{"formula": "CoNiAl2", "sg": "P4/mmm, no. 123", "xc": "r2SCAN", "stiffness constant D in the magnon dispersion E = Dq² [meV Å²]": 1160, "A_exch [pJ/m]": 7.5}
{"formula": "TlPbCo2Cl8", "sg": "R-3, no. 148", "xc": "r2SCAN", "stiffness constant D in the magnon dispersion E = Dq² [meV Å²]": 67, "A_exch [pJ/m]": 0.60}
{"formula": "LaCoRuO6", "sg": "P312", "xc": "r2SCAN", "stiffness constant D in the magnon dispersion E = Dq² [meV Å²]": 256, "A_exch [pJ/m]": 1.8}
{"formula": "Ta2Ni3Si", "sg": "P63/mmc", "xc": "r2SCAN", "stiffness constant D in the magnon dispersion E = Dq² [meV Å²]": 821, "A_exch [pJ/m]": 12}
{"formula": "Cs4KMg3F12", "sg": "Im-3m", "xc": "r2SCAN", "stiffness constant D in the magnon dispersion E = Dq² [meV Å²]": 519, "A_exch [pJ/m]": 0.62}
{"formula": "BaPd2O4", "sg": "I4_1/a, no. 88", "xc": "r2SCAN", "stiffness constant D in the magnon dispersion E = Dq² [meV Å²]": 268, "A_exch [pJ/m]": 2.1}
{"formula": "SrGaF6", "sg": "Fm-3m, no. 225", "xc": "r2SCAN", "stiffness constant D in the magnon dispersion E = Dq² [meV Å²]": 287, "A_exch [pJ/m]": 0.73}
{"formula": "VMnAl2", "sg": "F-43m, no. 216", "xc": "r2SCAN", "remark": "may be wrong, to judge by measurements", "stiffness constant D in the magnon dispersion E = Dq² [meV Å²]": 14500, "A_exch [pJ/m]": 27}
{"formula": "V3Cr2Fe", "sg": "P4/mmm, no. 123", "xc": "r2SCAN", "stiffness constant D in the magnon dispersion E = Dq² [meV Å²]": 5780, "A_exch [pJ/m]": 33}
{"formula": "B2 TiCo", "sg": "Pm-3m, no. 221", "xc": "r2SCAN", "stiffness constant D in the magnon dispersion E = Dq² [meV Å²]": 1030, "A_exch [pJ/m]": 14}
{"formula": "Bi2FeO6", "sg": "P4_2/mnm, no. 136", "xc": "r2SCAN", "stiffness constant D in the magnon dispersion E = Dq² [meV Å²]": 115, "A_exch [pJ/m]": 1.7}
{"formula": "YCo4Si2", "sg": "P4_2/mnm, no. 136", "xc": "r2SCAN", "stiffness constant D in the magnon dispersion E = Dq² [meV Å²]": 451, "A_exch [pJ/m]": 11}